Al$_{2}$NP (R$\bar{3}$m, No. 166), (10$\bar{1}$0)-oriented surface, film thickness 5.5 Å | PBE+D3(BJ) | vacuum work function 4.6 eV
ordered CuIn$_{0.5}$Ga$_{0.5}$O$_{2}$ (P$\bar{3}$m1, No. 164), tin substituting for gallium, on 1 of 4 sublattice sites | DFT-PBE | substitutional energy 1.1 eV
Ga5AlAs6 (Cm) | DFT-PBE | formation energy per atom -0.4 eV per atom
L10 NiPt (P4/mmm), (110) surface, 7.7 Å film | DFT (LDA) | calculated bandgap energy 0.0 eV; vs measured: bulk Pt0.5Ni0.5 (alloy, disordered fcc, Fm-3m): band gap 0 eV (a metal, no gap)
ordered Ta$_{0.5}$Nb$_{0.5}$N (P$\bar{3}$m1, No. 164), (10$\bar{1}$0)-oriented surface, film thickness 10.0 Å | vdW-DF-cx (remark: doubtful: it includes the strain energy of another functional's geometry) | specific surface energy 2.6 J m-2
BaZnF$_{4}$ (barium zinc fluoride) (Cmc2$_{1}$, No. 36), (010)-oriented surface, film thickness 7.3 Å | DFT-r2SCAN | CBM depth below vacuum 2.2 eV
wurtzite InN (P63mc) | HSEsol | calculated bandgap energy 0.7 eV; vs measured: band gap 0.7 eV (300 K, direct)
PdAuSn8 (C222), (010) surface, 17.4 Å film | DFT-PBEsol | average nearest-neighbor distance 2.770 Å | extent of the slab's atomic coordinates along the surface normal 14.28 Å | shortest interatomic distance d$_{min}$ 2.723 Å
Si$_{4}$Ge$_{3}$C (P$\bar{4}$3m, No. 215), aluminum substituting for silicon, x_Al = 25% | DFT-r2SCAN | electronic density of states near the Fermi level (within about 0.4 eV) 0.253 states/eV per atom
GeSi2 (P-3m1), Ga substituting for Si (next to 1 Ge and 3 Si), under -1.2% of biaxial strain in the (0001) plane ({111} on the underlying cubic axes), 1 in 36 | DFT-PBEsol | substitutional energy 0.3 eV
ScB$_{2}$N$_{3}$ (C2/m, No. 12), (110)-oriented surface, film thickness 7.6 Å | DFT (LDA) | calculated min. direct gap 2.151 eV
Co-Ag-Al compound CoAgAl$_{2}$ (P4/mmm, No. 123), (110)-oriented surface, film thickness 4.0 Å | DFT-PBEsol | calculated bandgap energy 0.0 eV
VGe2 (P6222), (0001) surface, 6.6 Å film | DFT (LDA) | net spin moment 0.2 μB/atom
MgCdTe2 (R3m), (11-20) surface, 7.0 Å film | DFT-HSE06 | calculated bandgap energy 2.6 eV
IrCoSi$_{2}$ (iridium cobalt silicide) (P2$_{1}$, No. 4) | DFT-PBE (remark: doubtful: it includes the strain energy of another functional's geometry) | formation energy per atom -0.5 eV per atom
Cd$_{5}$HgS$_{6}$ (cadmium mercury sulfide) (Pm, No. 6), neutral vacant cadmium site (site 3 of 5), 24 atoms per supercell | DFT-PBEsol (remark: doubtful) | total spin moment per cell 0.140 μB | maximum local spin moment 0.034 μB
ordered Mg$_{0.6}$Zn$_{0.4}$O (C2/m, No. 12), copper substituting for zinc, on 1 of 6 sublattice sites | DFT-PBE | cell length a 10.05 Å | unit cell dimension b 3.046 Å | cell parameter along the c axis 7.420 Å | ⟨d$_{NN}$⟩ (dopant site, 6-fold coordination) 2.163 Å | atomic volume change ΔΩ/Ω$_{0}$ -0.149 %
C54-titanium disilicide, (001)-oriented surface, film thickness 6.4 Å | DFT-r2SCAN | specific surface energy 2.0 J m-2
ordered In$_{0.5}$Al$_{0.5}$Sb (P3m1, No. 156), (11$\bar{2}$0)-oriented surface, film thickness 6.7 Å | DFT-r2SCAN | valence band maximum below the vacuum level 5.2 eV
TiNbCo4 (F-43m), Sn substituting for Nb, 1 in 4 | revPBE (remark: doubtful: it includes the strain energy of another functional's geometry) | substitutional energy 0.7 eV
Al$_{3}$PAs$_{2}$ (Imm2, No. 44), neutral aluminum on the arsenic site, 30 atoms per supercell | DFT-PBEsol (remark: doubtful: the moment doesn't fit the electron count, so bands are partly filled on this k-mesh) | total spin moment per cell 1.426 μB | maximum local spin moment 0.108 μB
HfSiC$_{2}$ (R3m, No. 160) | DFT-r2SCAN (remark: doubtful: it includes the strain energy of another functional's geometry) | formation energy per atom -0.2 eV per atom
MoCr$_{3}$O$_{8}$ (molybdenum chromium oxide) (Pm, No. 6) | HSEsol | maximum local spin moment 2.307 μB
HfMo2Si6 (C222), (001) surface, 6.5 Å film | DFT-PBEsol | electronic density of states near the Fermi level (within about 0.2 eV) 0.528 states/eV per atom